{"compound": "Hf3SiO8", "space_group": "P2/m", "method": "SevenNet-l3i5 (machine-learned potential)", "formation energy [eV/atom]": -3.21}
{"compound": "Bi2RuTiO6", "space_group": "R3", "method": "DFT-PBEsol", "hole mass (harmonic mean over directions) [m_e]": 1.535}
{"compound": "NaGdGa6", "space_group": "P4/mmm", "system": "-3% biaxial strain parallel to (110)", "method": "DFT-PBE", "net magnetic moment [μB/atom]": 0.88}
{"compound": "In3Ga2AlN6", "space_group": "P3m1", "method": "GFN1-xTB (tight binding)", "lowest optical phonon at the zone centre (negative if imaginary) [cm⁻¹]": 39.27}